Computed values

formula, symmetry, system, method, remark, surface energy [J m⁻²], observed
CoNiAl2, Pmma, "(100) surface, 4.0 Å film", PET-OMat-S (machine-learned potential), -, 1.80, -
ordered InAs0.4Sb0.6 (11-20), R3m, 6.7-Å-thick slab, PET-OMat-S (machine-learned potential), -, 0.38, -
Y2Sc2InN5 (110), I4mm, 7.0-Å-thick slab, DFT-PBEsol, -, 1.03, -
Zn3SO2 (110), Cmc21, 10.2-Å-thick slab, AM05, doubtful: it includes the strain energy of another functional's geometry, 0.72, -
Hf4AuCu (100), C2/m, 11.4-Å-thick slab, revPBE, doubtful: it includes the strain energy of another functional's geometry, 2.82, -
MnP-type WP (100), Pnma, 14.2-Å-thick slab, DFT-PBE, -, 2.24, -
Ge3C (11-20), P63mc, 9.1-Å-thick slab, DFT-PBE, -, 0.48, -
CdSe, Fm-3m, "(001) surface, 17.0 Å film", AM05, doubtful: it includes the strain energy of another functional's geometry, 0.30, -
rock-salt HfN (001), -, 6.8-Å-thick slab, AM05, doubtful: it includes the strain energy of another functional's geometry, 1.72, -
L11 NiCu (10-10), R-3m, 3.6-Å-thick slab, SevenNet-l3i5 (machine-learned potential), -, 1.77, -
In3AlGa2P3As3 (010), Cm, 6.1-Å-thick slab, DFT-PBEsol, -, 0.63, -
ordered Cd0.5Hg0.5S (11-20), P3m1, 4.2-Å-thick slab, DFT-PBE, -, 0.18, -
α-cristobalite SiO2, P41212, "(100) surface, 12.7 Å film", revTPSS, doubtful: it includes the strain energy of another functional's geometry, 1.99, "SiO2 (phase not stated): mean surface energy 0.2577 J/m² (powder, filler surface in air, sum of dispersion and polar components, gravimetric wetting measurement)"
Cr2In (110), I4/mmm, 8.5-Å-thick slab, DFT-r2SCAN, -, 1.44, -
Hf2TiC3, P-3m1, "(10-10) surface, 8.4 Å film", DFT-r2SCAN, doubtful: it includes the strain energy of another functional's geometry, 4.14, -
Si5C2Ge3, Imm2, "(100) surface, 3.5 Å film", DFT-PBEsol, -, 0.90, -